DFT results

Q: What does OFR2 give for InIr2Ta (Fm-3m)?
A: The formation energy from the elements is -0.24 eV atom⁻¹.

Task: estimate the DFT (PBEsol) result for LiAlS2 (P-3m1).
Answer: formation energy from the elements -1.29 eV atom⁻¹

Task: estimate the r²SCAN-L result for Mg2Y3Sn (P-3m1).
Answer: formation energy from the elements -0.37 eV atom⁻¹

Q: What does WC give for RhNaBr6 (R-3)?
A: The formation energy from the elements is -0.77 eV atom⁻¹.

Task: estimate the mBEEF result for Nb3BeTa2 (R-3m).
Answer: formation energy from the elements 0.18 eV atom⁻¹

Task: estimate the optPBE-vdW result for GaHg2CuTe2S2 (C2).
Answer: formation energy from the elements -0.27 eV atom⁻¹

Q: What does PET-MAD-S 1.6 (machine-learned potential) give for RbCs2SbF6 (Fm-3m)?
A: The formation energy from the elements is -2.80 eV atom⁻¹.

Task: estimate the SCAN+rVV10 result for K3BiTe4 (I-43m).
Answer: formation energy from the elements -0.70 eV atom⁻¹

Q: What does rVV10 give for Mg5C (R-3m)?
A: The formation energy from the elements is 0.24 eV atom⁻¹.

Task: estimate the DFT-LDA result for AlInPAs (P2221).
Answer: formation energy from the elements -0.37 eV atom⁻¹

Q: What does DFT (PBEsol) give for CaCu2Ga3 (P6/mmm)?
A: The formation energy from the elements is -0.34 eV atom⁻¹.

Task: estimate the PET-OMat-S (machine-learned potential) result for Zn3CdMg2Se6 (P3m1).
Answer: formation energy from the elements -0.86 eV atom⁻¹

Q: What does HSE06+D3(BJ) give for Pt2Zr2S2Te5Se (Cm) (remark: doubtful: it includes the strain energy of another functional's geometry)?
A: The formation energy from the elements is -0.79 eV atom⁻¹.

Q: What does DFT (PBEsol) give for AlCa3N3 (P4/mmm)?
A: The formation energy from the elements is -0.86 eV atom⁻¹.

Q: What does HSE06 hybrid DFT give for Al2ScSi2 (P-3m1)?
A: The formation energy from the elements is -0.33 eV atom⁻¹.

Task: estimate the r²SCAN+SOC result for Al4GaAs3Sb2 (R3m) (remark: doubtful: it includes the strain energy of another functional's geometry).
Answer: formation energy from the elements -0.43 eV atom⁻¹

Measurements on SbF3 (orthorhombic, Ama2) find a formation enthalpy of -915.5 kJ/mol, or -2.372 eV/atom (298 K).
Task: estimate the r2SCAN meta-GGA result for SbF3 (antimony trifluoride) (Cmcm).
Answer: formation energy from the elements -2.39 eV atom⁻¹

Task: estimate the HSE06 hybrid DFT result for InIr3 (Pm-3m).
Answer: formation energy from the elements 0.07 eV atom⁻¹

Q: What does HSE06 hybrid DFT give for C15b Laves phase Cu4SnMg?
A: The formation energy from the elements is -0.15 eV atom⁻¹.

Q: What does MACE-MPA-0 (machine-learned potential) give for MgRb2SiO4 (I-42m)?
A: The formation energy from the elements is -2.24 eV atom⁻¹.

Q: What does r2SCAN meta-GGA give for Pb4S2SeTe (C2/m)?
A: The formation energy from the elements is -0.62 eV atom⁻¹.

Task: estimate the r2SCAN meta-GGA result for Hf2SrBa3Se8 (C2).
Answer: formation energy from the elements -1.96 eV atom⁻¹

Task: estimate the HSE06 hybrid DFT result for Sn3Ni2Cu4Sb3 (R32).
Answer: formation energy from the elements -0.12 eV atom⁻¹

Task: estimate the DFT-LDA result for Mg4LaGe3 (P4/mmm).
Answer: formation energy from the elements -0.45 eV atom⁻¹